We ran SevenNet-0 (machine-learned potential) on Co2NiSi6 (P-3m1) (-3.6% biaxial strain in the (0001) plane, other dimensions held) and found that its lowest optical phonon at the zone centre (negative if imaginary) is 66.84 cm⁻¹.
We ran HSE06@PBE on a sheet of InSe and found that its electron affinity is 3.4 eV.
We ran DFT (PBEsol) on Nb5TaN6 (P-62m, #189) (+0.8% equibiaxial strain in (0001)) and found that its density of states within about 0.4 eV of the Fermi level is 0.213 states/eV per atom, its energy relative to the unstrained cell is 2.864 meV/atom and its mean in-plane stress, positive in tension is 5.775 GPa.
When AlAgCo (I4mm, #107) (uniaxial ε_[001] = +1.6%, ε⊥ = 0) is calculated with RPBE, the mean Fermi velocity is 4.298 10⁵ m/s.
When matlockite-type LaOI is calculated with DFT (r2SCAN) (remark: doubtful), the hole mass (harmonic mean over directions) is 0.816 m_e.
We ran GLLB-SC on Ga2AlP3 (P3m1, #156) (at the lattice parameters of AlGa2As3) and found that its theoretical band gap is 2.1 eV.
We ran CHGNet 0.3.0 (machine-learned potential) on ZrNbPb2O6 (P4/mmm, #123) (+1% equibiaxial strain in (001)) and found that its energy relative to the unstrained cell is 2.954 meV/atom and its mean in-plane stress, positive in tension is 3.124 GPa.
We ran MACE-MPA-0 (machine-learned potential) on LaLu2TiO6 (P3m1) (remark: without LO-TO splitting) and found that its highest zone-center phonon is 535 cm⁻¹.